β-Ga2O3, Sr at the Ga position, charge +1, spin 1, on the Ga site with 6 O at a mean 2.00 Å, about Cs symmetry, nucleus: Ga with 4 O at 1.82 to 1.87 Å, 2.9 Å from the atom with the most spin, mean of 2 alike by r2SCAN on HSE06 geometries (remark: a lower, rearranged state exists) → ⁶⁹Ga quadrupole coupling constant 12.6 MHz, site spin magnetisation (Voronoi-cell integration) -0.005 electrons
wurtzite GaN, defect pair of Mn at the Ga position and B at the Ga position, charge +2, spin 1, about Cs symmetry, nucleus: Ga with 4 N at 1.93 to 2.03 Å, 3.19 Å from the atom with the most spin, mean of 2 alike by PBEsol on HSE06 geometries → ⁶⁹Ga quadrupole coupling constant 20.8 MHz, site spin magnetisation (Voronoi-cell integration) 0.010 electrons